According to HSE06 on r2SCAN geometries, an O atom (bonded to 1 In, 2 Ga and 1 Zn; 3.70 Å from the defect) at interstitial H (charge +1; as a hydroxyl; nearest metals In at 2.6 Å, In at 2.6 Å, In at 2.7 Å, Ga at 2.8 Å and Ga at 2.8 Å) in InGaZnO4 in a low-density amorphous state at 5.53 g/cm³ (remark: such values missed their lab check; a learned potential made the glass; includes a lasting rearrangement of the glass) has a nuclear quadrupole coupling constant C_Q of ¹⁷O of -2.65 MHz.
At the rev-vdW-DF2//r2SCAN+rVV10 level, acetic acid adsorbed on α-cristobalite SiO2(101) with 4.9 single silanols per nm² (non-dissociative adsorption, θ = 0.61 nm⁻²) (remark: the same calculation in r2SCAN+rVV10 missed its lab check) shows an adsorption energy (negative if bound) of -0.85 eV.